Simulation summary

With vdW-DF3-opt1, we obtain for Pb2Se3 (R-3m, #166) an electronic DOS in a window of about ±0.2 eV centered on the Fermi energy of 0.605 states/eV per atom. Calculations on VReTe4 (Cm, #8) (P = 4 GPa) with HSE06+D3(BJ) yield an electronic DOS in a window of about ±0.2 eV centered on the Fermi energy of 0.247 states/eV per atom.